Simulation summary

We ran r2SCAN+D3(BJ) on Lu at the Nb position (site 2 of 2) in niobium diselenide (NbSe₂) [#194] (1 in every 12 substituted) and found that its ΔE_sub is -0.70 eV.
When La3Rh2 [R-3] is calculated with WC, the average DOS within approximately ±0.4 eV of the Fermi level is 0.837 states/eV per atom.
When WPt₃ (100) [#59] (t_film = 9.1 Å) is calculated with HSEsol+SOC (remark: doubtful: it includes the strain energy of another functional's geometry), the E_surf is 2.38 J/m².
When an isolated sheet of indium monotelluride (InTe) [#166] (thickness of 3 layers) is calculated with HSE06+D3, the IP is 5.29 eV.
We ran r2SCAN+SOC on a neutral vacancy on the Sr sublattice (site 2 of 2) in Sr₂CaPbSe₄ [#10] (32-atom cell, chemical potentials of the pure elements) and found that its defect formation energy is 6.89 eV.
We ran r2SCAN+D3(BJ) on Zr₂TiS₄Se₂ [#8] and found that its enthalpy of formation is -1.65 eV atom⁻¹.
We ran rVV10 on SnPb3Se4 [C2/m] and found that its calculated bandgap energy is 0.00 eV.
When AgSnBi [#166] is calculated with HSE, the average DOS within approximately ±0.4 eV of the Fermi level is 0.233 states/eV per atom.
When a (100)-oriented film of Mn₂Ga₅ (≈9 Å thick, Ga → Sn substitution at the outermost Ga sites) is calculated with GGA-PBEsol, the average distance from each atom to its closest neighbor is 2.549 angstrom, the z_max − z_min of the atomic positions is 8.849 angstrom and the first-neighbor distance from a substitutional site to the film's host atoms is 2.696 angstrom.
We ran HSE on CsInBr₃ (101̄0) [#148] (t_film = 9.4 Å) and found that its electron affinity is 3.93 eV.
When ZrW₄Mo₅ (101) [#123] (t_film = 9.3 Å) is calculated with rev-vdW-DF2, the calculated bandgap energy is 0.00 eV.
When Ti₄FePd₃ [#123] is calculated with PET-OMat-S (machine-learned potential), the mean atomic volume is 15.0 A^3/atom.
We ran r²SCAN on Al at the Ge position in zirconium monogermanide (ZrGe) [#62] (1 in every 16 substituted) and found that its average DOS within approximately ±0.4 eV of the Fermi level is 0.322 states/eV per atom.
When Cr at the Fe position (site 4 of 4) in Fe₄PtPd₂Ni₃ [#99] (with 25% chromium) is calculated with GGA-PBEsol, the average DOS within approximately ±0.4 eV of the Fermi level is 0.986 states/eV per atom, the spin polarization near the Fermi level is -21.77 %, the net spin magnetic moment per cell is 9.979 μ_B and the maximum local spin moment is 2.799 μ_B.
When Cr at the Ge position (6-fold site) in orthorhombic CaGe₂O₅ (1 in every 8 substituted) is calculated with GGA-PBEsol, the net spin magnetic moment per cell is 2 μ_B and the maximum local spin moment is 1.704 μ_B.
We ran HSE on Br at the Se position in Ag₃NO₃Se [#161] (1 in every 4 substituted) and found that its calculated largest gap near EF is 1.442 eV, its calculated electronic gap between occupied and empty levels is 0.000 eV, its net spin magnetic moment per cell is 0.998 μ_B and its maximum local spin moment is 0.243 μ_B.